gas-phase reaction In(OH)3 → In(OH)2 + OH by ωB97M(2)//PBE0-D3(BJ) (remark: not checked against measurements) → BDE_298 350.6 kJ/mol